First-principles data

crystal; symmetry; system; theory; remark; result
amorphous oxide of In and Zn in the atomic ratio 1:5; -; "Zn atom (neighbours O at 1.90, 1.92 and 2.12 Å; H at 1.73 Å; nearest metal In at 2.77 Å; 1.73 Å from the defect) at an O vacancy holding one H (charge -1; as H on metal; the missing O was bonded to 1 In and 3 Zn; nearest metals Zn at 1.7 Å, Zn at 1.9 Å, In at 2.1 Å, Zn at 2.6 Å and Zn at 2.9 Å)"; DFT (r2SCAN); "not checked against measurements; a learned potential made the glass; it may ionize in a larger cell; metals trap two of the electrons, and in HSE06 such forms are almost never as stable as charge +1; without the cell's charged background, about 0.2 eV higher per unit of positive charge; with the core hole its sign may differ"; "initial-state ΔBE(Zn 1s) vs. the Zn mean in the defect-free film 0.45 eV; initial-state ΔBE(Zn 1s) vs. the same atom without the defect 0.14 eV"
GaN; -; In_Ga-V_N, charge +2, spin 1/2, about Cs symmetry, nucleus: Ga with 4 N at 1.92 to 2.01 Å, 5.19 Å from the atom with the most spin; DD-PBE0 on HSE06 geometries; -; "CQ(⁶⁹Ga) 19.6 MHz; Voronoi spin population of the atom 0.004 electrons"
α-cristobalite SiO2(101) with a single-silanol density of 4.9 nm⁻²; -; "band of the O-H stretch of OH bonded to Zr (the 3rd highest in wavenumber of 3 such; one mode per cell) at the reacting site before the step Zr-O-H* + HfCl4 → Zr-O-HfCl3* + HCl (earlier: ZrCl4 binds at O-H and loses Cl as HCl, then H2O replaces the grafted group's Cl with OH, releasing HCl (three times)), A_cell = 1.6 nm²"; DFT (PBEsol); not checked against measurements; infrared intensity I⊥ (per cell, field perpendicular to the surface plane) 20 km/mol
hydroxylated monoclinic HfO2(-111), with 2.3 terminal OH and 2.3 bridging OH per nm²; -; "band of the antisymmetric Mo-C stretch of C bonded to Mo and O (the lower in wavenumber of 2 such; 2 modes per cell) at the reacting site after the step Mo(CO)6 → Mo(CO)5* + CO, 1.3 nm² cell"; DFT (PBEsol); "not checked against measurements; the product may have lower forms"; infrared intensity I⊥ (per cell, field perpendicular to the surface plane) 0.7 km/mol
3C-SiC crystal (F-43m) with 3.0×10²¹ lead atoms per cubic centimeter incorporated on 6.25% of its carbon sites; -; periodically repeated neutral dopants, lattice constants fixed at the undoped r2SCAN values, no SOC; LAK on r2SCAN geometries; "not checked against measurements; the doped cell is a semimetal; the valence band edge is ill-defined"; "computed second in-gap impurity band from the bottom, centroid E − E_VBM 1.08 eV; computed minimum energy of the second-lowest defect band within the gap, measured from the valence-band edge 0.75 eV; computed maximum energy of the second-lowest defect band in the gap above the VBM 1.49 eV; filling of the second-lowest dopant-induced band in the gap 100 %; Pb projection of the second impurity band up from the bottom of the gap 32 %; Pb-neighbor share of the second-lowest in-gap impurity band 21 %"
In-Ga-Zn oxide (amorphous, 1:2:1 metal atomic ratio); -; "In atom (bonded to 5 O; 3.28 Å from the defect) at an O vacancy (charge 0; the missing O was bonded to 1 In and 2 Ga; nearest metals Ga at 1.4 Å, Ga at 1.5 Å, In at 3.3 Å, In at 3.4 Å and Ga at 3.5 Å)"; DFT (r2SCAN); "not checked against measurements; a learned potential made the glass; includes a lasting rearrangement of the glass; with the core hole its sign may differ"; "initial-state ΔBE(In 1s) vs. the In mean in the defect-free film -0.23 eV; initial-state ΔBE(In 1s) vs. the same atom without the defect -0.03 eV"
α-AlF3(01-12) at its sixfold site; -; ligand transfer F* + SOCl2 → Cl* + SOFCl, which hands Cl to a top Al atom (originally bonded to 6 F), 1.92 nm² cell; ωB97M-V//r2SCAN+rVV10; "r2SCAN+rVV10 missed its lab check on barriers; a lower path may exist; the saddle may be that of another motion"; "barrier height measured from the adsorbed state 1.17 eV; TS energy relative to separated reactants -0.44 eV; barrier for the reverse step, starting from the adsorbed products 0.42 eV; overall energy barrier, desorption included (largest energy rise from any state to any later state) 1.76 eV"
rutile GeO2; P42/mnm; F on O's site next to N on O's site, charge +1, spin 1/2, about C2v symmetry, nucleus: O with 3 Ge at 1.88 to 1.91 Å, 3.18 Å from the atom with the most spin, mean of 2 alike; hybrid DFT (HSE06); -; "a_iso(¹⁷O) 0.44 MHz; axial component of the ¹⁷O hyperfine tensor, (A∥ − A_iso)/2 -0.73 MHz; ¹⁷O CQ 7.92 MHz; asymmetry parameter of the electric-field-gradient (EFG) tensor 0.10; Voronoi spin population of the atom 0.003 electrons; p-orbital spin population in the atom's PAW sphere 0.002 electrons"
hydroxylated m-ZrO2(-111) (4.5 bridging OH nm⁻²); -; reaction O-H* + AlCl3 → O-AlCl2* + HCl (first ligand exchange), lateral cell size 1.33 nm²; r2SCAN+rVV10; -; difference in surface-normal dipole per cell, reacted surface without any gaseous product minus the step's starting surface (positive towards the vacuum) -0.37 e Å
slab of Ge(111) whose top-layer atoms are each capped with one H; -; "etch step Cl2(g) → Cl (on a further Ge) + Cl (on a further Ge), with the surface's Ge-Ge and Ge-Ge parted, and Ge-H formed (the first reaction of Cl2 near the Ge-Ge back bond of (*Ge)GeCl3; once the site has reacted with 2 HCl), 1.25 nm² slab model"; rev-vdW-DF2//r2SCAN+rVV10; not checked against measurements; "energy change on adsorption of the intact reactant (negative if bound) -0.33 eV; E(product) − E(separated reactants) -0.95 eV"
ordered AlSb0.5As0.5; P-4m2, tetragonal; P_Al defect, ordered alloy; hybrid DFT (HSE06); -; "highest thermodynamically stable charge state 2 e; lower limit of the stable charge states 0.00 e"
dissociation of surface-bound cyclo[CH(SiH3)CHCHCHCH] into cyclo[CH(SiH2)CHCHCHCH]* and H* on Mo5Si3(110) terminated by Si; -; -; RPBE//rev-vdW-DF2; not checked against measurements; reaction energy for separately adsorbed reactants and products -0.87 eV
organosilicate glass (SiCOH) with one methyl group to three Si (modelled as Si30C10O55H30); -; reaction Si-O + CH3OH → Si-OCH3 + H-O of one molecule with one Si-O bond, at one 1.63 Å bond picked for a low transition state, with the attacked Si bonded to 4 O, and the leaving O to 2 Si at an angle of 126° to the bond; r2SCAN+rVV10; "not checked against measurements; the glass is a bond-switching model"; energy of the pre-reaction complex relative to the gas-phase molecule and the bare glass -0.59 eV
TiO2(101) (anatase, clean surface); -; F atom (bonded to Ti of the surface) of reacted ClF3 (split into ClF2 (on O) and F (on Ti)), adsorbate coverage of 0.86 per nm²; PBEsol ΔSCF on r2SCAN+rVV10 geometries; "not checked against measurements; other products may be lower"; F 1s CLS relative to gas-phase ClF3 (F bonded to Cl, averaged over 3 atoms) -3.78 eV
amorphous oxide of In and Ga in the atomic ratio 1:1; -; "O atom (bonded to 3 In; 3.33 Å from the defect) at an O vacancy (charge 0; the missing O was bonded to 3 In and 1 Ga; nearest metals In at 1.7 Å, Ga at 1.8 Å, In at 2.2 Å, In at 2.6 Å and Ga at 3.0 Å)"; DFT (r2SCAN); "such values missed their lab check; a learned potential made the glass"; "oxygen-17 quadrupolar coupling C_Q 5.18 MHz; EFG tensor asymmetry 0.58"
H at an interstitial site in amorphous In-Ga-Mg oxide (In:Ga:Mg = 1:1:1 at. ratio); -; defect charge -1, H bridging two In at 1.85 and 1.95 Å, H to nearest O 2.53 Å; DFT (r2SCAN); "a learned potential made the glass; this method's wavenumbers just missed their lab check"; "maximum harmonic vibrational wavenumber of H 1428 1/cm; Bader atomic charge of H -0.42 e"
SiH2Cl2 adsorbed on Si-terminated C54-TiSi2(111) precovered with 3.9 (Cp) per nm²; -; lateral cell area: 1.82 nm²; RPBE//rev-vdW-DF2; "the same calculation in rev-vdW-DF2 missed its lab check on clean surfaces; an adsorbed state may be short-lived; the layer has a lower arrangement that the search missed; the clean surface's cell may differ in width; it binds differently on the clean surface"; shift in adsorption energy vs. the clean surface (positive if weaker) -0.14 eV
zincblende BN; -; Be_B-Mg_B, charge -1, spin 1/2, about Cs symmetry, nucleus: B with 4 N at 1.53 to 1.57 Å, 2.75 Å from the atom with the most spin, mean of 2 alike; r2SCAN on HSE06 geometries; in a test radical the isotropic part was over 25% off the all-electron value; "isotropic ¹¹B hyperfine coupling constant -6.95 MHz; ¹¹B anisotropic hyperfine constant b (A∥ = a + 2b) 0.74 MHz"
amorphous oxide of Ga and Zn in the atomic ratio 5:1; -; "O atom (bonded to 2 Ga and 1 Zn; 3.72 Å from the defect) at an O vacancy holding two H (charge +2; as one H on metal and a hydroxyl; the missing O was bonded to 3 Ga; nearest metals Ga at 1.8 Å, Ga at 2.0 Å, Ga at 2.2 Å, Ga at 3.1 Å and Zn at 3.6 Å)"; LAK on r2SCAN geometries; "such values missed their lab check; a learned potential made the glass"; oxygen-17 quadrupolar coupling C_Q 5.44 MHz
InP; F-43m, cubic; ordered alloy formed by replacing 1 out of every 8 In atoms with Cd, In7CdP8 (F-43m), uncharged cell; DFT (r2SCAN); -; average lattice parameter a referred to the host unit cell 5.900 Å
an N vacancy with added H near the interface of Si3N4 on the polar faces of Al0.25Ga0.75N; -; 1.4 Å into the amorphous Si3N4 from interface 2, the N face, (000-1), of Al0.25Ga0.75N against Si3N4; DFT (r2SCAN); "one site in one model; the defect moves or rebonds away from this site; not checked against measurements"; energy gained by binding H, relative to interstitial H 5.7 Å into a-Si3N4, for EF at the Al0.25Ga0.75N conduction-band edge -0.22 eV
amorphous SiO2 with one OH group to six Si (modelled as Si36O75H6); -; one NO molecule, at one cell's bottleneck, in a ring of 6 Si and 6 O atoms, centred 1.96 Å from the nearest atom of the undisturbed glass, closest contact N to O 2.40 Å; rev-vdW-DF2 on r2SCAN+rVV10 geometries; "not checked against measurements; the glass is a bond-switching model; the search can miss sites where the gas takes an electron or reacts"; "ETS − E_gas for permeation (TS: highest point of the easiest path through the glass, gas: free-gas reference state) 1.09 eV; diffusion activation energy ED (maximum along the most favourable pathway through the glass, measured from the most stable site) 1.40 eV"
clean aluminum (111) surface; -; ordered monolayer of the carboxylic acid C7H5F9O2 (R-COOH → RCOO* + ½ H2, R = 1H,1H,2H,2H-perfluorohexyl), packing density 2.42 molecules/nm², 1 per supercell; rev-vdW-DF2; "this kind of calculation missed its lab check; such changes were mostly too negative; a thicker slab binds a little more weakly"; WF shift vs. uncoated substrate -0.77 eV
H-modified Mo(110) (7.2 H nm⁻² added to the bare surface); -; recoil ejection of H from the surface, primary knock-on atom H in the topmost position, 3 H–Mo bonds to the slab, directed along the normal toward vacuum, 0.84 nm² cell, 0 K; DFT (r2SCAN); this method missed its lab check on differences between elements' cohesive energies; neutral H removal energy at frozen geometry 3.21 eV
Hf(NMe2)4 adsorbed on amorphous Ta2O5 with 4.7 OH per nm²; -; adsorbed without dissociation, 0.79/nm²; ωB97M-V//r2SCAN+rVV10; "not checked against measurements; one small patch, and a learned potential made the glass; the surface is metastable, as it has a lower form; at best metastable, as a reacted form is lower in r2SCAN+rVV10"; adsorbate binding energy Eb (more negative = stronger binding) -2.26 eV
amorphous oxide of In and Zn in the atomic ratio 2:1; -; mean spectrum of 8 random O atoms, sample 2, generated by quenching, no defect introduced, smeared by 1 eV, energy axis anchored to the peak position measured for ZnO; LAK with a full core hole on r2SCAN geometries; "not checked against measurements; a learned potential made the glass"; "O K-edge XAS peak cross-section (1st of 2 peaks) 0.93 Mb; O K-edge XANES peak height (absolute cross section, 2nd of 2 peaks) 0.63 Mb"
reactant adduct in the vapor-phase ligand-exchange step MoCl5 + In(CH3)3 → Mo(CH3)Cl4 + In(CH3)2Cl; -; total electron spin 1/2; ωB97X-D3(BJ); -; "r_Mo–Cl (bond cleaved in the reaction) 2.33 Å; MBO of the Mo–Cl bond that breaks in the reaction 0.96; r_In–C (bond cleaved in the reaction) 2.17 Å; MBO of the In–C bond that breaks in the reaction 1.01; distance between the Mo and C atoms that become bonded in the reaction 3.93 Å; Mayer bond order of the Mo–C bond formed in the reaction 0.00"
RuSi; Pm-3m, cubic; Na solute, chemical-potential range limited by precipitation of the pure elements or by vacancies forming spontaneously, without other compounds as competing phases; RPBE on r2SCAN geometries; not checked against measurements; "equilibrium interstitial diffusion activation energy Q in the Ru-rich limit, measured from its lowest-energy site 9.02 eV; equilibrium interstitial diffusion activation energy Q in the Si-rich limit, measured from its lowest-energy site 8.55 eV"
amorphous Ga-Zn oxide (Ga:Zn = 1:5); -; "Zn atom (bonded to 3 O; to 4 O without the defect; 2.60 Å from the defect) at an O vacancy (charge 0; the missing O was bonded to 5 Zn; nearest metals Zn at 1.9 Å, Zn at 2.0 Å, Zn at 2.1 Å, Zn at 2.4 Å and Zn at 2.6 Å)"; LAK on r2SCAN geometries; "such values missed their lab check; a learned potential made the glass"; electric quadrupole interaction constant C_Q(⁶⁷Zn) 50.8 MHz
β-Si3N4(10-10) with 4.5 NH2 and 4.5 NH per nm², after adsorbing 4.5 HCl per nm²; -; reaction HCl(g) → HCl(surface, split or whole), A = 1.32 nm² per surface cell; RPBE//r2SCAN+rVV10; not checked against measurements; "mean energy of reaction for building up this coverage from zero -0.82 eV; avg. reaction energy, initial coverage 3.0 nm⁻², final coverage as stated -0.82 eV"
the reaction SiBrCH3* → SiCH3* + Br* on W(110); -; -; harmonic transition-state theory on r2SCAN+rVV10//rev-vdW-DF2; "the same calculation in rev-vdW-DF2 missed its lab check on barriers; no saddle, as the path falls straight to the products"; "log10 of the rate constant of the forward reaction in s⁻¹ at 200 °C 11.9; log10 of the rate constant of the forward reaction in s⁻¹ at 300 °C 12.1; log10 of the rate constant of the forward reaction in s⁻¹ at 400 °C 12.3; log₁₀(k_−1/s⁻¹), reverse step, per site with θ = 1 for each reacting adsorbate, T = 300 °C -28.9"
In-Ga-Zn oxide (amorphous, 1:4:1 metal atomic ratio); -; O atom (neighbours Ga at 1.91 Å (which has 5 O), In at 2.13 Å (5 O), In at 2.16 Å (6 O)), sample 4, generated by quenching, no defect introduced, smeared by 1 eV, energy axis anchored to the peak position measured for ZnO; r2SCAN with a full core hole; "not checked against measurements; a learned potential made the glass"; "O K-edge XAS peak cross-section (1st of 2 peaks) 0.99 Mb; O K-edge XANES peak height (absolute cross section, 2nd of 2 peaks) 0.71 Mb"